Simulation summary

[HSE06 on r2SCAN+rVV10 geometries] aluminum-doped HfO₂, monoclinic P21/c polymorph, 12.5% cation-site substitution, 3.12% of O sites vacant as compensation, εxx = εyy = 0% referred to the polar phase's (111) plane, this phase's own lowest-energy orientation, one SQS realization, Hf₂₈Al₄O₆₂ (remark: not checked against measurements): calculated VBM–CBM gap (counting any defect levels) = 5.4 eV